Calculated properties

Task: estimate the scalar-relativistic r²SCAN result for an isolated neutral Mg–Ta atom pair (lowest electronic state found, the interaction energy over the bare nuclei's repulsion) (remark: not checked against measurements; lacks spin-orbit coupling, which matters here).
Answer: screening function φ(1.5 Å) 0.00178, screening function φ(1.6 Å) 0.00135, screening function φ(1.8 Å) 0.000764, screening function φ(2 Å) 0.000384, screening function φ(2.2 Å) 0.000119 and screening function φ(2.4 Å) -3.94e-05

Task: estimate the r²SCAN+rVV10 result for a perovskite-type SrTiO3/LaAlO3 superlattice with (110) interfaces (3 and 1 cation planes in turn, stress-free, space group Pmma) (remark: not checked against measurements).
Answer: effective number of neighbours coordinating lanthanum 11.3, Δr_max(La) from the ideal site 0.03 Å, average distance from Ti to its bonded neighbors 1.945 Å, shortest Ti–X bond (X = any bonded atom) 1.943 Å, effective number of neighbours coordinating titanium 6 and Δr_max(Ti) from the ideal site 0.03 Å

Q: What does r2SCAN meta-GGA give for the Al adatom on Al-terminated D022 Al3Hf(112) (top atoms shifted to the lowest form found in the cut's own cell) (remark: not checked against measurements; uses lower magnetic states in which it wasn't relaxed)?
A: The effective attempt frequency ν* (Vineyard) for migration along [11-1] is 13 THz and the unstable-mode frequency at the saddle point, [11-1] hop (magnitude) is 1.8 THz.

Q: What does ωB97X-D3(BJ) give for gaseous VO(OiPr)2⁻ (triplet, anion of: diisopropoxooxovanadium)?
A: The ZPE correction is 5.388 eV.

Q: What does DFT (PBEsol) give for the band of the symmetric C-H stretch of CH3 bonded to Si (one mode per cell) at the reacting site after the step SiH3CH3(g) → SiH2CH3* + H* (at the two atoms of one dimer (bare Si and bare Ge)) on clean Si(001)-(2×1) surface (2.4 nm² cell) (remark: the product may have lower forms)?
A: The mean internuclear distance r of the bonds taking part in the stretch is 1.103 Å.

Q: What does r²SCAN+rVV10 give for one Kr atom in hydrogenated amorphous silicon carbonitride (a-SiCN:H, 21 at.% H, Si46N32C26H28 cell) (at one cell's lowest site, centred 1.69 Å from the nearest atom of the undisturbed glass, closest contact Kr to H 2.55 Å, at rest) (remark: the glass is a bond-switching model; bonds of the glass change; counted from a lower form of the glass)?
A: The largest harmonic wavenumber of the guest species with the host immobilized is 80 cm^-1, the harmonic wavenumber ν̃ of the 2nd highest guest mode in a rigid glass matrix is 60 cm^-1 and the ω_harm of the guest (3rd highest mode, fixed host) is 30 cm^-1.

Q: What does rev-vdW-DF2 with HSE06 band edges give for the point defect Y_Nb in B-Nb2O5 [C2/c] (with the pure elements as reservoirs) (remark: not checked against measurements)?
A: The formation energy with the Fermi level at midgap is 0.79 eV and the stable charge state q at midgap EF is -2 e.

Task: estimate the LAK ΔSCF on r²SCAN geometries result for a Ga atom (with a share of the trapped electrons; neighbours O at 1.87, 1.89 and 1.93 Å; nearest metal In at 2.60 Å; 3.46 Å from the defect) at interstitial H (charge -1; as a hydroxyl; nearest metals Ga at 2.4 Å, Ga at 2.4 Å, Ga at 2.5 Å, In at 2.7 Å and In at 2.9 Å) in amorphous In-Ga-Zn oxide (In:Ga:Zn = 1:4:1) (remark: not checked against measurements; a learned potential made the glass; metals trap two of the electrons, and in HSE06 such forms are almost never as stable as charge +1; includes a lasting rearrangement of the glass; without the cell's charged background, about 0.2 eV higher per unit of positive charge).
Answer: ΔEB(Ga 2p) with respect to the pristine-film Ga average -0.46 eV

Q: What does CCSD(T)//ωB97X-D3(BJ) give for gas-phase negative ion formation via e⁻ + MoF5(NH2) → MoF4(NH2)⁻ + F (remark: not checked against measurements; some of this molecule's thresholds have a large triples correction)?
A: The thermodynamic threshold (T = 0 K) is 0.67 eV.

Task: estimate the HSE06 ΔSCF on r²SCAN geometries result for an O atom (neighbours Zn at 1.93 Å (which has 4 O), Zn at 1.96 Å (4 O), In at 2.22 Å (6 O), In at 2.32 Å (5 O)) in a-InZnO (In:Zn = 1:2) (defect-free, quenched sample 1) (remark: not checked against measurements; a learned potential made the glass).
Answer: ΔEB(O 1s) with respect to the pristine-film O average 0.10 eV

Task: estimate the RPBE on rescaled rev-vdW-DF2 geometries result for a single H-for-Sc substitution 2.6 Å under the mixed Al–Sc termination of Al3Sc(111) (H sits at the side of the vacancy, whose formation is included) (remark: the same calculation in rev-vdW-DF2 missed its lab check on pure metals; metastable, as the impurity lies lower away from the site).
Answer: substitution energy (H taken from gaseous ½ H2, Sc returned to solid Sc) 2.50 eV and energy of the impurity at this site relative to the same kind of site 4.9 Å deep (negative means more stable here) -0.38 eV

Q: What does r2SCAN meta-GGA give for the point defect Sn_Hf in monoclinic HfO2 [P21/c] (net spin 0 μB at charge 0 and 1 μB at charge -1) (remark: one charge is never the lowest (negative U); such energies were too low in their lab check)?
A: The optical ionization energy (vertical) for electron detrapping from charge -1 is 1.79 eV.